* monoclinic K2HgSeTe in P21/m, monoclinic, (010) surface, 9.1 Å thick: HSE ⟨d_NN⟩ 2.801 angstrom, film thickness (nucleus to nucleus) 7.418 angstrom, smallest interatomic separation 2.404 angstrom